Computed values

Calculations on gaseous SnMe3(OH)⁻ (doublet, anion of: hydroxotrimethyltin) with ωB97X-D3(BJ) (remark: the ion is at best metastable) yield a shortest Sn-C distance (center to ligand) of 2.178 Å, a longest Sn-C distance (center to ligand) of 2.272 Å, a Sn-O distance of 2.137 Å, a smallest C-Sn-C angle of 96 degrees, a largest C-Sn-C angle of 101 degrees and a smallest C-Sn-O angle of 94 degrees.
With ωB97X-D3(BJ), we obtain for gaseous SnMe3(dmae)⁻ (doublet, anion of: (2-dimethylaminoethoxo)trimethyltin) (remark: the ion is at best metastable) a shortest Sn-C distance (center to ligand) of 2.173 Å, a longest Sn-C distance (center to ligand) of 2.278 Å, a Sn-O distance of 2.173 Å, a Sn-N distance of 5.598 Å, a smallest C-Sn-C angle of 96 degrees and a largest C-Sn-C angle of 103 degrees.
With PBE0-D3(BJ), we obtain for gaseous SnMe3(NMe2) a shortest Sn-C distance (centre to ligand) of 2.140 Å, a longest Sn-C distance (centre to ligand) of 2.152 Å, a Sn-N distance (centre to ligand) of 2.046 Å, an intrinsic atomic orbital charge on the central Sn of 1.27 e and a Bader charge on the central Sn of 1.74 e.
Calculations on gaseous SnMe3(iPr) with PBE0-D3(BJ) yield a shortest Sn-C distance (centre to ligand) of 2.150 Å, a longest Sn-C distance (centre to ligand) of 2.170 Å, an intrinsic atomic orbital charge on the central Sn of 1.15 e and a Bader charge on the central Sn of 1.58 e.